crystal  space group  functional  electric field gradient Vzz at S [×10²¹ V/m²]  ηQ(S)  S quadrupolar coupling magnitude [MHz]  highest zero-field quadrupole resonance frequency of the S nuclei [MHz]
Hf₄C₂SbS  P6̄m2  DFT-r2SCAN  2.73  0.00  4.58  2.29